First-principles data

| crystal | space group | system | theory | remark | result |
|---|---|---|---|---|---|
| tetragonal Pt5MgP | P4/mmm | As atom occupying a P lattice site (As_P), 1 in every 4 substituted | HSE06 | - | N(E) within ~0.4 eV of E_F 0.307 states/eV per atom |
| Ti5In2Bi | Fmmm | - | r²SCAN | - | N(E) within ~0.4 eV of E_F 0.878 states/eV per atom |
| LaIrSiN | P4/nmm | Ga substituting for Si, 1 in 8 | r²SCAN+D3(BJ)-ATM+SOC | - | N(E) within ~0.4 eV of E_F 0.326 states/eV per atom |
| BaCuO2 | P3121 | - | mBEEF | - | N(E) within ~0.4 eV of E_F 0.514 states/eV per atom |
| tetragonal PtMn2Ge | P4/mmm | - | r²SCAN | - | N(E) within ~0.4 eV of E_F 0.525 states/eV per atom; spin polarization near the Fermi level 0.12 %; max. atomic spin moment m_s 4.005 μ_B |
| tetragonal V3Ti3C5N | P4/mmm | neutral vacancy on the vanadium sublattice (v_V) (next to 6 C), 48-atom supercell | r²SCAN | doubtful | N(E) within ~0.4 eV of E_F 0.385 states/eV per atom; spin polarization near the Fermi level 12.43 %; net magnetic moment of the simulation cell (spin only) 2.166 μ_B; max. atomic spin moment m_s 1.002 μ_B |
| monoclinic TiZr3Hf2N6 | C2/m | - | HSE06 | - | N(E) within ~0.4 eV of E_F 0.309 states/eV per atom |
| YScNb2Ge2 | P4mm | neutral Sc-on-Y antisite, 24-atom cell | vdW-DF-cx | - | N(E) within ~0.4 eV of E_F 0.804 states/eV per atom |
| SrY3In4 | P4/mmm | neutral Y-on-In antisite, 32-atom cell | r²SCAN-L | - | N(E) within ~0.4 eV of E_F 0.743 states/eV per atom |
| monoclinic La3GeSe2 | C2/m | Si atom occupying a Ge lattice site (Si_Ge), 1 in every 5 substituted | HSE12s | - | N(E) within ~0.4 eV of E_F 0.290 states/eV per atom |
| tetragonal MoRh2O6 | P4_2/mnm | neutral interstitial O (O_i), 36-atom supercell | SG4 | - | N(E) within ~0.4 eV of E_F 0.365 states/eV per atom |
| tetragonal Bi6CaSr | P4/mmm | Y atom occupying a Sr lattice site (Y_Sr), 1 in every 4 substituted | HSE12s | doubtful | N(E) within ~0.4 eV of E_F 0.491 states/eV per atom |
| trigonal SnVS3Te | P3m1 | neutral antisite S on the Sn sublattice (S_Sn), 24-atom supercell | HSE06+D3(BJ) | - | N(E) within ~0.4 eV of E_F 0.157 states/eV per atom; spin polarization near the Fermi level 46.16 %; net magnetic moment of the simulation cell (spin only) 6.079 μ_B; max. atomic spin moment m_s 1.705 μ_B |
| trigonal Zn2Cu2Ca3Sb4 | P-3m1 | Cd atom occupying a Zn lattice site (Cd_Zn), 1 in every 6 substituted | PBEsol | doubtful: the average over energy may be far from the value at the Fermi level itself, and can even change the other way | N(E) within ~0.4 eV of E_F 0.142 states/eV per atom |
| SnMnSe4 | - | 2D slab | LDA | - | N(E) within ~0.4 eV of E_F 0.339 states/eV per atom; spin polarization near the Fermi level -21.60 %; max. atomic spin moment m_s 2.721 μ_B |
| monoclinic Al6Cu6Ca | C2/m | neutral antisite Al on the Cu sublattice (Al_Cu) (site 1 of 2), 26-atom supercell | OFR2 | - | N(E) within ~0.4 eV of E_F 0.256 states/eV per atom |